First-principles data

With vdW-DF-C09, we obtain for trigonal ordered NbS1.5Se0.5 in P-3m1, no. 164 (ordered P-3m1 structure with 20% unlike-atom pairs) (remark: doubtful) a density of states within about 0.4 eV of the Fermi level of 0.695 states/eV per atom. Calculations on tetragonal MnFePtPd in P4mm, no. 99 with GGA-PBEsol yield a density of states within about 0.4 eV of the Fermi level of 0.918 states/eV per atom and a largest spin moment on one atom of 3.635 μB.